DFT results

At the derived from HSE06, and from the study of self-trapping (r2SCAN+rVV10, with the carrier's self-interaction removed), with any spin-orbit correction level, HgC2NH8Br3 (space group P21/m) shows a calculated band gap (including any spin-orbit correction) minus the self-trapped hole level depth of 1.26 eV.
According to derived from HSE06, and from the study of self-trapping (r2SCAN+rVV10, with the carrier's self-interaction removed), with any spin-orbit correction, L-Mg2NF has a calculated band gap (including any spin-orbit correction) minus the self-trapped hole level depth of 2.38 eV.
At the derived from HSE06, and from the study of self-trapping (r2SCAN, with the carrier's self-interaction removed), with any spin-orbit correction level, YS2 (space group C2/m) shows a calculated band gap (including any spin-orbit correction) minus the self-trapped hole level depth of 2.17 eV.
According to derived from HSE06, and from the study of self-trapping (r2SCAN, with the carrier's self-interaction removed), with any spin-orbit correction, Sn2Cs2O3 (space group Pnma) has a calculated band gap (including any spin-orbit correction) minus the self-trapped hole level depth of 2.24 eV.
According to derived from HSE06, and from the study of self-trapping (r2SCAN+rVV10, with the carrier's self-interaction removed), with any spin-orbit correction, TlHP2O7 (space group P21/c) has a calculated band gap (including any spin-orbit correction) minus the self-trapped hole level depth of 1.35 eV.
According to derived from HSE06, and from the study of self-trapping (r2SCAN, with the carrier's self-interaction removed), with any spin-orbit correction, Zn2TeO5 (space group C2/c) has a calculated band gap (including any spin-orbit correction) minus the self-trapped hole level depth of 1.66 eV.
At the derived from HSE06, and from the study of self-trapping (r2SCAN, with the carrier's self-interaction removed), with any spin-orbit correction level, AlIn3O6 (space group R-3) shows a calculated band gap (including any spin-orbit correction) minus the self-trapped hole level depth of 2.31 eV.
According to derived from HSE06, and from the study of self-trapping (r2SCAN, with the carrier's self-interaction removed), with any spin-orbit correction, Bi2Si3O9 (space group P63/m) has a calculated band gap (including any spin-orbit correction) minus the self-trapped hole level depth of 3.19 eV.